Cd1 Se1, (110) thin film, approximately 8 Å thick | DFT (r2SCAN) | ionization potential: 5.20 eV
C1 Si12 Sn3 (P3m1) | MACE-MPA-0 (machine-learned potential) | formation energy: 0.17 eV per atom
Mo1 Nb1 S8 W2 (P-6m2) | r²SCAN+D3(BJ) (remark: doubtful) | density of states within about 0.4 eV of the Fermi level: 0.183 states/eV per atom
Br4 In1 Rb1 (P21/c) | DFT (r2SCAN) | formation energy: -1.44 eV per atom
Ag1 Cs2 F6 Y1 (Fm-3m), neutral Y_Ag, calculated in a cell of 40 atoms | WC (remark: doubtful) | net spin moment of the cell: 0.354 μB | largest spin moment on one atom: 0.168 μB
WMoO6 (Pm), sheet, 1 layer | DFT (LDA) (remark: doubtful) | ionization potential: 8.48 eV
GeS, sheet | DFT-PBE | electron affinity: 3.36 eV
Sb1 Sn5 (010) (Cm), 9.1 Å thick | DFT-PBE (remark: doubtful) | density of states within about 0.2 eV of the Fermi level: 0.510 states/eV per atom